Relaxed structures from a DFT study of N on As's site at the As core of the 30° Shockley partial in GaAs (F-43m)

They can include metastable forms and reference structures, such as a clean host or a free molecule. Learned potentials proposed many of the starting structures, and made any amorphous part.

The defect in the dipole's cell (As287Ga288N), relaxed in r2SCAN:
576
Lattice="21.4436 -19.6645 0.9696 20.3312 19.6645 -0.8532 0 0 16.0337" pbc="T T T"
As 12.497 9.407 -0.36
Ga 28.738 10.254 -0.287
As 17.165 6.082 -0.183
As 24.152 6.125 -0.152
Ga 19.491 6.912 -0.151
Ga 26.46 6.946 -0.206
As 19.479 9.374 -0.163
As 26.439 9.402 -0.21
Ga 14.832 10.215 -0.233
Ga 21.797 10.196 -0.158
As 14.858 12.676 -0.205
Ga 24.118 13.474 -0.15
As 21.906 2.85 -0.071
Ga 17.206 3.612 -0.116
Ga 24.214 3.671 -0.098
As 21.806 12.654 -0.122
Ga 17.19 13.488 -0.132
As 24.149 15.931 -0.076
Ga 22.009 0.399 0.046
As 17.256 15.945 -0.046
Ga 19.588 16.779 -0.02
Ga 14.821 0.27 0.07
Ga 26.858 -2.86 0.236
N 12.934 -0.451 0.158
Ga 12.987 -2.524 0.271
As 29.296 -6.942 0.402
As 31.644 -3.586 0.395
Ga 10.77 -6.238 0.468
Ga 31.624 -6.069 0.495
As 10.84 -3.805 0.472
As 8.424 -6.967 0.595
Ga 6.116 -2.904 0.718
As 6.203 -0.428 0.846
Ga 34.001 -2.806 0.861
Ga 3.949 0.44 0.964
As 41.232 -0.422 1.099
Ga 38.94 0.415 1.16
As 4.237 2.885 1.202
As 34.163 -0.363 1.279
Ga 6.597 3.686 1.259
As 6.645 6.142 1.368
Ga 34.489 3.751 1.505
As 34.525 6.195 1.535
As 11.467 2.719 1.634
Ga 8.995 6.914 1.556
Ga 11.331 10.251 1.618
As 32.189 2.996 1.674
As 13.688 6.126 1.721
Ga 29.907 7.002 1.67
As 29.893 9.444 1.693
As 9.659 -0.633 1.76
Ga 11.943 0.256 1.794
Ga 13.737 3.673 1.793
Ga 27.676 3.679 1.849
As 27.621 6.137 1.789
Ga 16.015 6.936 1.804
As 16.001 9.395 1.783
As 22.961 9.385 1.842
Ga 18.325 10.209 1.837
Ga 25.271 10.202 1.802
As 25.269 12.653 1.834
As 18.412 2.849 1.91
As 25.377 2.854 1.909
Ga 20.73 3.662 1.917
As 20.671 6.115 1.861
Ga 22.986 6.931 1.851
As 18.342 12.666 1.874
Ga 20.663 13.486 1.892
As 23.205 -0.421 2.046
As 30.039 -0.409 1.953
Ga 18.494 0.403 2.03
Ga 25.509 0.401 2.008
As 20.717 15.943 1.976
Ga 23.035 16.774 1.956
As 16.168 -0.425 2.062
As 18.733 -16.784 2.208
Ga 21.047 -15.956 2.175
As 21.036 -3.684 2.19
As 14.076 -3.613 2.246
Ga 16.39 -2.863 2.224
Ga 23.349 -2.872 2.191
As 21.107 -13.5 2.251
Ga 16.495 -12.659 2.311
Ga 23.428 -12.684 2.261
As 16.497 -10.206 2.333
As 23.45 -10.227 2.29
Ga 18.809 -9.4 2.29
Ga 25.775 -9.415 2.333
As 25.767 -6.958 2.307
As 18.785 -6.948 2.273
Ga 14.131 -6.093 2.318
Ga 21.098 -6.137 2.258
As 28.051 -3.682 2.285
Ga 30.372 -2.822 2.321
Ga 28.094 -6.139 2.379
Ga 9.572 -3.013 2.401
Ga 32.168 0.655 2.376
As 30.455 -10.27 2.485
Ga 11.875 -9.426 2.463
As 11.861 -6.979 2.495
As 32.795 -6.936 2.536
Ga 7.24 -6.196 2.613
As 7.264 -3.753 2.67
Ga 7.537 0.419 2.746
Ga 35.137 -6.15 2.757
As 35.193 -3.691 2.843
Ga 37.55 -2.888 2.937
As 2.857 -0.425 2.967
Ga 0.567 0.421 3.031
As 37.793 -0.433 3.146
Ga 35.509 0.369 3.244
As 7.813 2.826 3.254
As 35.617 2.86 3.46
Ga 10.207 3.512 3.582
As 10.184 6.02 3.577
Ga 33.377 6.997 3.558
As 12.496 9.399 3.649
Ga 31.081 3.849 3.688
As 31.049 6.266 3.678
Ga 12.495 6.922 3.7
Ga 28.736 10.226 3.718
As 14.924 2.847 3.844
As 28.838 2.862 3.84
As 17.188 6.124 3.827
Ga 26.46 6.946 3.799
As 19.491 9.392 3.844
As 26.431 9.398 3.797
Ga 14.828 10.215 3.776
Ga 21.808 10.209 3.85
As 14.849 12.68 3.805
As 21.904 2.85 3.931
Ga 17.243 3.67 3.899
Ga 24.21 3.666 3.907
As 24.154 6.121 3.853
Ga 19.51 6.936 3.859
As 21.82 12.667 3.884
Ga 17.181 13.487 3.881
Ga 24.135 13.487 3.856
As 24.19 15.947 3.929
As 19.713 -0.416 4.036
Ga 22.022 0.399 4.028
Ga 28.907 0.38 3.978
As 17.238 15.945 3.973
Ga 19.567 16.777 3.993
As 12.747 -0.441 4.105
As 26.62 -0.424 4.055
Ga 15.057 0.399 4.088
As 22.193 -16.781 4.172
Ga 17.579 -15.958 4.23
Ga 24.523 -15.954 4.183
As 17.568 -3.687 4.215
As 24.526 -3.692 4.219
Ga 19.866 -2.864 4.18
As 17.637 -13.497 4.298
As 24.588 -13.498 4.268
Ga 19.949 -12.68 4.264
Ga 26.921 -12.688 4.331
As 19.963 -10.223 4.291
Ga 15.338 -9.381 4.34
Ga 22.28 -9.41 4.29
As 22.263 -6.955 4.271
As 15.308 -6.923 4.316
Ga 17.623 -6.136 4.277
Ga 24.584 -6.146 4.295
Ga 12.957 -2.874 4.293
Ga 26.846 -2.869 4.253
As 13.047 -10.23 4.434
As 26.953 -10.226 4.351
As 29.3 -6.94 4.41
As 31.66 -3.584 4.4
Ga 29.29 -9.416 4.46
Ga 10.672 -6.13 4.49
Ga 31.63 -6.068 4.501
As 10.649 -3.654 4.5
As 8.386 -6.99 4.603
Ga 6.179 -2.9 4.721
As 6.438 -0.438 4.811
Ga 34.042 -2.844 4.854
Ga 4.106 0.415 4.934
Ga 32.252 0.65 4.861
As 41.164 -0.422 5.124
Ga 38.873 0.419 5.201
As 4.26 2.871 5.2
As 34.379 -0.429 5.275
Ga 6.609 3.673 5.259
As 6.654 6.133 5.362
Ga 34.509 3.757 5.484
As 34.532 6.199 5.542
Ga 9.003 6.899 5.545
As 32.226 2.977 5.637
Ga 11.331 10.251 5.625
As 11.396 2.777 5.716
As 13.68 6.11 5.736
Ga 29.899 7.005 5.709
As 29.887 9.442 5.714
Ga 13.733 3.647 5.816
Ga 27.664 3.68 5.827
As 27.613 6.137 5.797
Ga 16.011 6.936 5.815
As 15.999 9.394 5.791
Ga 18.326 10.208 5.845
Ga 25.269 10.195 5.813
As 25.258 12.645 5.849
As 30.237 -0.351 5.948
As 18.434 2.856 5.917
As 25.367 2.853 5.918
Ga 20.744 3.67 5.928
As 20.68 6.122 5.869
Ga 22.992 6.933 5.858
As 22.96 9.385 5.85
As 18.345 12.664 5.878
Ga 20.666 13.487 5.896
Ga 23.039 16.781 5.95
Ga 18.584 0.407 6.04
Ga 25.465 0.398 6.041
As 20.722 15.944 5.974
As 16.296 -0.421 6.065
As 23.169 -0.423 6.064
As 18.719 -16.78 6.221
Ga 21.037 -15.953 6.187
As 21.031 -3.684 6.201
Ga 16.409 -2.872 6.212
Ga 23.342 -2.872 6.202
Ga 11.631 0.375 6.228
As 21.102 -13.497 6.261
Ga 16.499 -12.652 6.314
Ga 23.423 -12.676 6.271
As 16.494 -10.199 6.339
As 23.449 -10.22 6.298
Ga 18.807 -9.4 6.301
Ga 25.778 -9.408 6.343
As 18.78 -6.948 6.285
As 25.774 -6.949 6.316
Ga 14.158 -6.154 6.344
Ga 21.092 -6.136 6.267
As 14.118 -3.704 6.284
As 28.073 -3.663 6.289
Ga 30.399 -2.785 6.319
Ga 11.874 -9.441 6.441
As 11.864 -7.001 6.435
Ga 28.105 -6.127 6.386
As 30.46 -10.281 6.484
As 32.791 -6.937 6.547
Ga 7.229 -6.215 6.633
Ga 9.527 -3.009 6.622
As 7.229 -3.775 6.715
Ga 35.132 -6.149 6.776
As 35.178 -3.688 6.878
As 2.882 -0.416 6.912
Ga 7.359 0.431 6.948
Ga 37.53 -2.876 6.958
Ga 0.59 0.422 6.99
As 37.712 -0.415 7.201
As 9.525 -0.616 7.253
Ga 35.414 0.447 7.334
As 7.764 2.849 7.29
As 35.6 2.907 7.48
Ga 10.153 3.591 7.635
As 10.163 6.07 7.607
Ga 33.368 6.997 7.567
Ga 31.081 3.727 7.675
As 31.066 6.181 7.677
Ga 12.494 6.929 7.711
As 12.497 9.403 7.658
Ga 28.721 10.223 7.73
As 28.808 2.883 7.839
As 17.195 6.132 7.835
Ga 26.455 6.934 7.811
As 26.425 9.386 7.807
Ga 14.831 10.215 7.785
As 14.858 12.676 7.812
Ga 28.987 0.438 7.912
As 21.907 2.849 7.946
As 14.948 2.851 7.856
Ga 17.26 3.681 7.901
Ga 24.212 3.667 7.919
As 24.148 6.12 7.865
Ga 19.515 6.941 7.867
As 19.489 9.394 7.854
Ga 21.806 10.206 7.859
As 21.807 12.661 7.894
Ga 17.19 13.488 7.885
Ga 24.116 13.476 7.866
As 24.142 15.931 7.941
As 26.682 -0.412 8.032
As 17.256 15.945 7.971
Ga 19.588 16.78 7.998
As 19.717 -0.416 8.082
Ga 15.206 0.413 8.072
Ga 22.017 0.397 8.062
As 22.199 -16.782 8.171
Ga 24.53 -15.956 8.181
Ga 17.578 -15.947 8.247
As 17.559 -3.685 8.228
As 24.533 -3.683 8.225
Ga 19.863 -2.866 8.195
As 12.96 -0.455 8.161
As 17.632 -13.486 8.311
As 24.593 -13.501 8.267
Ga 19.947 -12.677 8.275
Ga 26.929 -12.699 8.333
As 19.963 -10.221 8.302
Ga 22.281 -9.406 8.3
As 22.264 -6.95 8.279
Ga 17.616 -6.137 8.29
Ga 24.587 -6.138 8.302
Ga 12.985 -2.914 8.301
Ga 26.855 -2.86 8.252
As 13.026 -10.218 8.446
As 26.954 -10.235 8.357
Ga 15.334 -9.404 8.361
As 15.308 -6.954 8.352
As 29.298 -6.949 8.417
As 31.643 -3.587 8.412
Ga 29.292 -9.429 8.465
Ga 10.73 -6.306 8.485
Ga 31.625 -6.071 8.512
As 10.758 -3.898 8.491
As 8.392 -7.009 8.611
Ga 6.104 -2.902 8.736
Ga 34.001 -2.807 8.878
As 6.148 -0.429 8.877
Ga 3.91 0.442 8.984
As 41.233 -0.421 9.117
Ga 38.941 0.416 9.177
As 4.228 2.884 9.222
As 34.165 -0.363 9.296
Ga 6.59 3.684 9.287
As 6.642 6.14 9.388
Ga 34.488 3.752 9.523
As 34.524 6.196 9.554
Ga 8.992 6.908 9.583
Ga 11.331 10.249 9.636
As 11.438 2.801 9.712
As 32.188 2.997 9.691
As 13.691 6.126 9.742
Ga 29.905 6.995 9.689
As 29.889 9.434 9.71
As 9.588 -0.626 9.786
Ga 13.752 3.67 9.825
As 27.618 6.132 9.808
Ga 16.018 6.945 9.824
As 16.002 9.401 9.803
Ga 25.27 10.199 9.821
As 18.428 2.855 9.93
As 25.374 2.853 9.928
Ga 20.739 3.669 9.938
Ga 27.673 3.675 9.867
As 20.677 6.122 9.879
Ga 22.99 6.934 9.87
As 22.961 9.387 9.86
Ga 18.328 10.213 9.856
As 18.343 12.67 9.892
As 25.264 12.651 9.851
Ga 20.663 13.488 9.911
As 30.037 -0.408 9.969
Ga 25.502 0.399 10.03
As 20.715 15.944 9.994
Ga 23.032 16.775 9.976
As 16.273 -0.416 10.13
As 23.196 -0.42 10.075
Ga 11.764 0.395 10.135
Ga 18.568 0.407 10.088
As 18.732 -16.783 10.223
Ga 21.046 -15.955 10.192
As 21.036 -3.682 10.211
Ga 16.408 -2.867 10.232
Ga 23.348 -2.87 10.211
As 21.107 -13.5 10.267
Ga 16.492 -12.653 10.334
Ga 23.428 -12.684 10.277
As 23.449 -10.227 10.305
Ga 18.806 -9.399 10.31
Ga 25.775 -9.415 10.348
As 25.766 -6.958 10.322
As 18.781 -6.948 10.295
Ga 21.094 -6.135 10.277
As 14.116 -3.701 10.318
As 28.05 -3.683 10.299
Ga 30.371 -2.822 10.336
As 16.492 -10.198 10.363
Ga 14.153 -6.151 10.37
Ga 28.094 -6.141 10.392
Ga 9.56 -3.015 10.423
Ga 32.167 0.655 10.391
As 30.456 -10.275 10.505
Ga 11.873 -9.439 10.483
As 11.86 -6.997 10.511
As 32.795 -6.938 10.553
Ga 7.234 -6.203 10.63
As 7.255 -3.759 10.685
Ga 35.137 -6.151 10.775
Ga 7.502 0.41 10.765
As 35.193 -3.692 10.86
Ga 37.55 -2.888 10.955
As 2.847 -0.425 10.998
Ga 0.56 0.421 11.055
As 37.795 -0.433 11.164
Ga 35.51 0.369 11.261
As 7.809 2.82 11.279
As 35.618 2.86 11.477
As 10.174 6.037 11.628
Ga 33.377 6.997 11.579
Ga 10.197 3.535 11.665
Ga 31.082 3.849 11.707
As 31.049 6.266 11.697
Ga 12.493 6.922 11.722
As 12.495 9.399 11.668
Ga 28.736 10.224 11.734
As 17.188 6.122 11.844
Ga 26.46 6.946 11.817
As 26.431 9.398 11.815
Ga 14.828 10.216 11.796
As 14.849 12.68 11.824
As 14.922 2.846 11.875
As 28.838 2.862 11.859
Ga 17.242 3.668 11.912
Ga 24.21 3.666 11.927
As 24.154 6.121 11.873
Ga 19.509 6.936 11.876
As 19.49 9.392 11.862
Ga 21.808 10.209 11.868
As 21.821 12.667 11.902
Ga 17.181 13.487 11.9
Ga 24.135 13.487 11.874
As 24.191 15.947 11.947
Ga 28.908 0.38 11.995
As 21.904 2.85 11.954
As 17.239 15.945 11.992
Ga 19.568 16.776 12.013
As 19.715 -0.415 12.11
As 26.621 -0.425 12.074
Ga 15.064 0.397 12.11
Ga 22.023 0.399 12.073
As 22.189 -16.781 12.19
Ga 17.579 -15.958 12.247
Ga 24.519 -15.953 12.202
As 17.57 -3.684 12.237
As 24.527 -3.692 12.237
Ga 19.869 -2.864 12.206
As 17.638 -13.497 12.316
As 24.586 -13.497 12.285
Ga 19.949 -12.68 12.281
Ga 26.919 -12.685 12.349
As 19.963 -10.223 12.31
Ga 22.281 -9.41 12.307
As 22.263 -6.955 12.288
Ga 17.622 -6.133 12.302
Ga 24.585 -6.146 12.312
Ga 12.955 -2.878 12.313
Ga 26.846 -2.87 12.269
As 12.754 -0.441 12.298
As 26.952 -10.224 12.367
Ga 15.337 -9.376 12.382
As 15.306 -6.916 12.386
As 29.3 -6.938 12.425
As 31.66 -3.584 12.416
As 13.046 -10.229 12.458
Ga 29.288 -9.412 12.477
Ga 10.67 -6.134 12.498
Ga 31.63 -6.067 12.517
As 10.648 -3.658 12.512
As 8.385 -6.992 12.618
Ga 6.181 -2.901 12.738
As 6.444 -0.439 12.843
Ga 34.042 -2.844 12.871
Ga 32.253 0.65 12.876
Ga 4.112 0.415 12.961
As 41.164 -0.423 13.149
Ga 38.873 0.418 13.221
As 4.259 2.873 13.219
As 34.379 -0.429 13.291
Ga 6.607 3.677 13.275
As 6.652 6.138 13.382
Ga 34.51 3.756 13.501
As 34.533 6.198 13.561
Ga 8.994 6.923 13.576
Ga 11.331 10.255 13.642
As 32.227 2.976 13.654
Ga 29.902 7.011 13.728
As 29.891 9.451 13.732
As 11.431 2.664 13.784
Ga 13.703 3.639 13.844
Ga 27.667 3.684 13.845
As 13.675 6.103 13.753
As 27.616 6.141 13.816
Ga 16.004 6.925 13.833
As 15.997 9.386 13.81
Ga 25.27 10.196 13.832
As 18.418 2.849 13.936
As 25.37 2.854 13.936
Ga 20.734 3.662 13.948
As 20.673 6.115 13.887
Ga 22.987 6.93 13.877
As 22.959 9.383 13.868
Ga 18.323 10.203 13.863
As 25.263 12.647 13.867
As 18.345 12.661 13.897
Ga 20.665 13.485 13.914
As 30.239 -0.352 13.964
As 20.725 15.942 13.992
Ga 23.043 16.78 13.969
As 16.193 -0.418 14.146
As 23.179 -0.424 14.094
Ga 18.515 0.404 14.099
Ga 25.472 0.399 14.064
As 18.719 -16.782 14.238
Ga 21.036 -15.954 14.205
As 21.033 -3.686 14.223
Ga 16.4 -2.858 14.22
Ga 23.345 -2.874 14.222
As 21.103 -13.498 14.278
Ga 16.501 -12.656 14.335
Ga 23.423 -12.676 14.289
As 23.451 -10.221 14.315
Ga 18.81 -9.399 14.32
As 18.783 -6.947 14.306
As 25.775 -6.949 14.331
Ga 21.096 -6.138 14.286
As 28.074 -3.662 14.306
Ga 30.4 -2.785 14.335
As 16.499 -10.203 14.366
Ga 25.778 -9.408 14.36
Ga 14.133 -6.088 14.401
Ga 28.105 -6.125 14.401
As 14.086 -3.606 14.352
As 30.455 -10.264 14.507
Ga 11.876 -9.43 14.461
As 11.863 -6.984 14.453
As 32.791 -6.933 14.563
Ga 7.234 -6.212 14.65
Ga 9.537 -3.017 14.643
Ga 11.837 0.233 14.57
As 7.237 -3.773 14.73
Ga 35.132 -6.147 14.794
As 35.178 -3.687 14.896
As 2.893 -0.418 14.937
Ga 37.53 -2.876 14.975
Ga 0.598 0.421 15.013
Ga 7.421 0.453 14.953
As 37.71 -0.416 15.219
As 9.589 -0.631 15.303
As 7.788 2.869 15.299
Ga 35.413 0.446 15.351
As 35.601 2.905 15.497
Ga 10.191 3.595 15.637
As 10.167 6.073 15.619
Ga 33.37 7 15.584
Ga 31.084 3.73 15.692
As 31.068 6.184 15.694
Ga 12.493 6.935 15.724
Ga 28.994 0.439 15.929
As 14.873 2.761 15.871
As 28.811 2.885 15.856
As 26.692 -0.412 16.05
As 19.703 -0.42 16.1
As 22.2 -16.782 16.189
Ga 24.53 -15.956 16.199
As 17.546 -3.675 16.246
As 24.538 -3.685 16.243
Ga 19.853 -2.87 16.212
Ga 17.58 -15.953 16.263
As 17.637 -13.493 16.327
As 24.591 -13.501 16.286
Ga 19.949 -12.679 16.292
As 19.968 -10.222 16.318
Ga 22.284 -9.407 16.317
As 22.269 -6.953 16.296
Ga 17.616 -6.126 16.307
Ga 24.591 -6.14 16.319
Ga 26.926 -12.696 16.35
As 26.954 -10.232 16.375
Ga 15.331 -9.394 16.377
As 15.306 -6.937 16.369
As 13.026 -10.212 16.464
Ga 29.288 -9.418 16.485
